a free-standing (110) film of 6 cation layers cut from tetragonal (P42/nmc) Hf0.5Zr0.5O2, indexed on a 3.6 × 3.6 × 5.2 Å cell, Hf and Zr in alternate planes, 1×2 cell, bare, held to its symmetry
functional: r²SCAN+rVV10
remark: not checked against measurements; keeps its phase only while its symmetry is held
mean surface M–(μ_2-O) bond distance: 1.98 Å
mean net Bader charge of surface O coordinated to 2 metal atoms: -1.23 e
mean surface M–(μ_4-O) bond distance: 2.26 Å
mean net Bader charge of surface O coordinated to 4 metal atoms: -1.38 e